First-principles data

Compound, Symmetry, Method, Density of states within about 0.4 eV of the Fermi level [states/eV per atom], Spin polarisation near the Fermi level [%], Largest spin moment on one atom [μB]
Fe2RhAu, P4/mmm, r2SCAN, 0.633, -61.56, 3.276